Formula, Symmetry, Theory, Result
copper palladium oxide (CuPd₃O₈), C2/m, r²SCAN+rVV10 shifted to the HSE06 gap, refractive index in the long-wavelength limit 3.46; ε_∞ 12.0; refractive index n (λ = 589 nm) 3.24; long-wavelength refractive-index anisotropy 0.771; birefringence at 589 nm 1.429; direct absorption edge (α = 1 μm⁻¹) 1.08 eV
hexagonal lithium zinc antimonide, P6₃mc, r2SCAN meta-GGA, NN Zn–Sb separation 2.69 Å; NN Li–Zn separation 2.82 Å
plutonium titanium fluoride (Pu₂TiF₈), C2/m, r²SCAN+U, m_e* along a 4.9 mₑ
UKO₃I, P2₁/m, r²SCAN shifted to the HSE06 gap, refractive index in the long-wavelength limit 2.02; ε_∞ 4.06; refractive index n (λ = 589 nm) 2.17; long-wavelength refractive-index anisotropy 0.179; birefringence at 589 nm 0.359; direct absorption edge (α = 1 μm⁻¹) 2.62 eV